When an unsupported (010) nanosheet comprising 6 cationic layers of m-Hf0.5Zr0.5O2 (P21/c) (cations ordered in alternating Hf and Zr planes, 2 HF per surface, in-plane cell area 27 Å²) is calculated with HSE06 on r2SCAN+rVV10 geometries (remark: not checked against measurements; sensitive to the arrangement of H), the magnitude of the vacuum-level offset between the two faces is 0.02 eV and the change in ionization potential relative to the bare film (from the bulk VBM, averaged over both surfaces) is -0.55 eV. We ran r2SCAN+rVV10 on an isolated slab with 8 metal-atom layers built from bulk P42/nmc ZrO2 in the (112) orientation (top and bottom surfaces each with 1 HCl added per 37 Å², Miller indices of the 3.6 × 3.6 × 5.2 Å cell) (remark: not checked against measurements; it may have no barrier to the lower form; sensitive to the arrangement of H; only metastable) and found that its magnitude of the vacuum-level offset between the two faces is 0.24 eV and its change in ionization potential relative to the bare film (from the bulk VBM, averaged over both surfaces) is 2.48 eV.